First-principles data

BaAuIn2Si [I4mm, no. 107] | PBEsol | formation energy from the elements -0.50 eV per atom
IrRhCo2 [I-4m2] | HSE06 (remark: doubtful: it includes the strain energy of another functional's geometry) | formation energy from the elements -0.06 eV per atom